Calculated properties

compound	symmetry	system	functional	result
SnO2Se2Cl8	No. 15	-	r²SCAN+rVV10	root mean square displacement (RMSD) of Se along the crystallographic a axis at 298 K 0.161 Å; rms displacement of Se along the b axis at 298 K 0.152 Å; √⟨u_c²⟩ of Se at 298 K 0.162 Å; root mean square displacement (RMSD) of Cl along the crystallographic a axis at 298 K 0.202 Å; rms displacement of Cl along the b axis at 298 K 0.193 Å; √⟨u_c²⟩ of Cl at 298 K 0.200 Å
La2Ag3	No. 63	-	DFT (r2SCAN)	first-neighbor distance r(Ag–Ag) 2.73 Å; La–Ag nearest-neighbor distance 3.21 Å
Ni3Ir	No. 59	193Ir Mössbauer parameters	DFT (r2SCAN)	QS(Ir) -0.20 mm/s; electric field gradient Vzz at Ir -1.22 ×10²¹ V/m²; Ir-site field-gradient asymmetry parameter 0.63
FeNi4Zn5	No. 123	-	r²SCAN + spin-orbit coupling	MAE/V 0.24 MJ/m³; MCA energy 0.18 meV per magnetic atom